Simulation summary

- free-standing (001) slab of polar orthorhombic (Pca21) ZrO$_{2}$ with 6 cation layers, polar direction [001], NH$_{3}$ taken up on top and bottom (2 each per 27 Å² cell), faces identified by the polarization of the freshly cut slab: LDA on r²SCAN+rVV10 geometries (remark: not checked against measurements; the film left that phase as it relaxed, and what it became depends on the search) surface excess energy per unit area relative to the parent crystal and gaseous NH$_{3}$ at 0 K, averaged over both sides 0.071 J/m², energy measured from the monoclinic (P21/c) bulk and a reservoir of free NH$_{3}$ at 0 K 59.7 meV per cation
- a free-standing (011) film of 3 cation layers cut from antipolar orthorhombic (Pbca) HfO2, indexed on a 10.0 × 5.2 × 5.0 Å cell, bare: HSE06 on r²SCAN+rVV10 geometries (remark: not checked against measurements; the film left that phase as it relaxed, and what it became depends on the search) slab energy in excess of the bulk crystal divided by the total area of both surfaces 1.243 J/m², energy with respect to the bulk monoclinic (P21/c) phase 993.6 meV per cation, absolute vacuum-level difference between the two surfaces 0.00 eV